First-principles data

YbFeIn5 (P4/mmm, no. 123); SCAN+rVV10 (remark: not the ground state; doubtful: it includes the strain energy of another functional's geometry); formation energy from the elements: -0.31 eV atom⁻¹
Ti2Ru8Zn3InGa2 (I4/mmm, no. 139); PET-OMat-S (machine-learned potential); bulk modulus K: 188 GPa